Simulation summary

| compound | symmetry | case | method | result |
|---|---|---|---|---|
| tetragonal AgMg₂GaTe₄ | I4̄2m, #121 | Bi_Te defect | the study of a defect (r2SCAN+rVV10, against HSE06's band edges) | E_form (mid-gap Fermi level, growth conditions favoring the defect) 1.87 eV |
| rhombohedral As₂Te₂Se | R3̄m, #166 | Cᵢ defect | the study of a defect (r2SCAN+rVV10, against HSE06's band edges) | E_form (mid-gap Fermi level, growth conditions favoring the defect) 3.39 eV; interstitial E_f at EF = Eg/2 (elemental chemical potential) 3.39 eV |
| AgCu2AsS4 | I-42m | interstitial N | the study of a defect (r2SCAN, against HSE06's band edges) | E_form (mid-gap Fermi level, growth conditions favoring the defect) 3.53 eV; interstitial E_f at EF = Eg/2 (elemental chemical potential) 2.50 eV |
| SiN2 | Pa-3 | Al on Si's site | the study of a defect (r2SCAN, against HSE06's band edges, with one trapped carrier's self-interaction removed) | E_form (mid-gap Fermi level, growth conditions favoring the defect) -1.05 eV |
| rhombohedral CdAlSbTe | R3m, #160 | Zn_Cd defect | the study of a defect (r2SCAN+rVV10, against HSE06's band edges) | E_form (mid-gap Fermi level, growth conditions favoring the defect) -0.01 eV |
| monoclinic NdIO₅ | C2/c, #15 | I_O defect | the study of a defect (r2SCAN, against HSE06's band edges) | E_form (mid-gap Fermi level, growth conditions favoring the defect) 5.12 eV |
| orthorhombic AgPS | Pnma, #62 | Mgᵢ defect | the study of a defect (r2SCAN, against HSE06's band edges) | E_form (mid-gap Fermi level, growth conditions favoring the defect) 3.24 eV; interstitial E_f at EF = Eg/2 (elemental chemical potential) 0.21 eV |
| monoclinic Zr₂ON₂ | C2/m, #12 | Sc_Zr defect | the study of a defect (r2SCAN, against HSE06's band edges) | E_form (mid-gap Fermi level, growth conditions favoring the defect) 1.28 eV |
| tetragonal dysprosium orthoniobate | - | Agᵢ defect | the study of a defect (r2SCAN, against HSE06's band edges) | E_form (mid-gap Fermi level, growth conditions favoring the defect) 4.12 eV; interstitial E_f at EF = Eg/2 (elemental chemical potential) 4.12 eV |
| alumotantite (aluminum orthotantalate) | - | Feᵢ defect | the study of a defect (r2SCAN, against HSE06's band edges) | E_form (mid-gap Fermi level, growth conditions favoring the defect) 0.61 eV; interstitial E_f at EF = Eg/2 (elemental chemical potential) 0.61 eV |
| Cd2ZnTe3 | Cc | Co on Cd's site | the study of a defect (r2SCAN+rVV10, against HSE06's band edges) | E_form (mid-gap Fermi level, growth conditions favoring the defect) 0.47 eV; defect formation energy at mid-gap on the lowest-energy site under the most favorable growth conditions 0.47 eV |
| orthorhombic Ba₄Ti₃O₁₀ | Fmm2, #42 | Seᵢ defect | the study of a defect (r2SCAN, against HSE06's band edges) | E_form (mid-gap Fermi level, growth conditions favoring the defect) 4.33 eV |
| orthorhombic TiSn₇O₁₆ | Immm, #71 | Cr_Sn defect | the study of a defect (r2SCAN, against HSE06's band edges) | E_form (mid-gap Fermi level, growth conditions favoring the defect) 0.60 eV |
| Zn2SiO4 | R-3 | B on Si's site | the study of a defect (r2SCAN, against HSE06's band edges, with one trapped carrier's self-interaction removed) | E_form (mid-gap Fermi level, growth conditions favoring the defect) 1.36 eV |
| rhombohedral Zn₃BeS₄ | R3m, #160 | Alᵢ defect | the study of a defect (r2SCAN, against HSE06's band edges) | E_form (mid-gap Fermi level, growth conditions favoring the defect) 3.42 eV; interstitial E_f at EF = Eg/2 (elemental chemical potential) 3.13 eV |
| monoclinic Cu₂In₂SeS₃ | C2, #5 | Clᵢ defect | the study of a defect (r2SCAN, against HSE06's band edges) | E_form (mid-gap Fermi level, growth conditions favoring the defect) 2.65 eV; interstitial E_f at EF = Eg/2 (elemental chemical potential) 1.33 eV |
| monoclinic K₂Pb₃I₈ | C2/m, #12 | Tl_Pb defect | the study of a defect (r2SCAN+rVV10, against HSE06's band edges, with one trapped carrier's self-interaction removed) | E_form (mid-gap Fermi level, growth conditions favoring the defect) 0.75 eV |
| orthorhombic germanium(IV) selenide | Fdd2, #43 | Sc_Ge defect | the study of a defect (r2SCAN+rVV10, against HSE06's band edges, with one trapped carrier's self-interaction removed) | E_form (mid-gap Fermi level, growth conditions favoring the defect) 1.01 eV |
| LiCaSb | Pnma | interstitial H | the study of a defect (r2SCAN+rVV10, against HSE06's band edges) | E_form (mid-gap Fermi level, growth conditions favoring the defect) 0.96 eV |
| beta-iron tetraphosphide | - | Oᵢ defect | the study of a defect (r2SCAN, against HSE06's band edges) | E_form (mid-gap Fermi level, growth conditions favoring the defect) 1.61 eV; interstitial E_f at EF = Eg/2 (elemental chemical potential) -1.37 eV |
| orthorhombic discandium trisulfide | Fddd, #70 | Ca_Sc defect | the study of a defect (r2SCAN, against HSE06's band edges) | E_form (mid-gap Fermi level, growth conditions favoring the defect) 0.70 eV |
| trigonal ordered Ge₀.₂₅Si₀.₇₅O₂ | P3₂21, #154 | Caᵢ defect | the study of a defect (r2SCAN, against HSE06's band edges) | E_form (mid-gap Fermi level, growth conditions favoring the defect) 2.17 eV; interstitial E_f at EF = Eg/2 (elemental chemical potential) -2.52 eV |
| monoclinic Mg₂Cd₂TeSe₃ | C2, #5 | In_Cd defect | the study of a defect (r2SCAN+rVV10, against HSE06's band edges, with one trapped carrier's self-interaction removed) | E_form (mid-gap Fermi level, growth conditions favoring the defect) -0.14 eV; defect formation energy at mid-gap on the lowest-energy site under the most favorable growth conditions -0.14 eV |
| orthorhombic Zn₂GaO₂N | Cmc2₁, #36 | Cuᵢ defect | the study of a defect (r2SCAN, against HSE06's band edges) | E_form (mid-gap Fermi level, growth conditions favoring the defect) 2.83 eV; interstitial E_f at EF = Eg/2 (elemental chemical potential) 2.45 eV |